hexagonal CuCaSb (11-20) surface (P63/mmc), 4.4 Å thick layer by HSE -> theoretical band gap Eg 1.6 eV